Computed values

WHf3Se8 in P-6m2 by rVV10 -> volume 24.6 Å³/atom
RaMg2S2O in Immm, no. 71 by DFT-PBEsol (remark: without LO-TO splitting) -> highest zone-center phonon frequency 673 cm-1
V3FeO6 in R3, no. 146 by HSE03 -> net magnetic moment 1.10 μB/atom
PbTe2 in Pa-3, no. 205 by DFT (r2SCAN) (remark: doubtful) -> mean lattice thermal conductivity at 300 K 0.546 W/(m K), mean lattice thermal conductivity at 300 K with a single isotope of each element 0.546 W/(m K)
PrMn2Ge2 in I4/mmm, no. 139 by MS1 (remark: doubtful) -> density of states within about 0.4 eV of the Fermi level 0.968 states/eV per atom
YSc2AlN4 in R-3m by DFT-PBEsol -> shear modulus (Hill average) 133.4 GPa, Young's modulus (Hill average) 328.8 GPa, elastic constant C11 382.9 GPa, elastic constant C12 126.9 GPa, elastic constant C13 97.89 GPa, elastic constant C33 433.3 GPa
YAgF4 in P4/mmm, no. 123 by TASK -> median energy of the optical transitions 13.93 eV
MgAg2TiSe4 in I-4 by hybrid DFT (HSE06) -> volume 26.2 Å³/atom
Mg2PbZnSe4 in I-42m, no. 121 by DFT-PBEsol -> elastic constant C13 41.57 GPa, elastic constant C33 43.21 GPa, elastic constant C44 11.11 GPa, Poisson's ratio (Hill average) 0.425, longitudinal speed of sound in a polycrystal 3.376 km/s, transverse speed of sound in a polycrystal 1.218 km/s
MgLaAg2 in R-3m, no. 166 by hybrid DFT (HSE06) (remark: without LO-TO splitting) -> highest zone-center phonon frequency 220 cm-1
PtZn3 in P63/mmc by DFT (r2SCAN) -> density 11.61 g/cm³, mean distance to the nearest neighbour 2.688 Å, lattice constant a 5.412 Å, lattice constant c 4.413 Å, mean distance from the Pt site to its 12 nearest neighbours 2.701 Å
ZrZnAg in P4/nmm by hybrid DFT (HSE06) -> lowest optical phonon at the zone centre (negative if imaginary) 82.45 cm⁻¹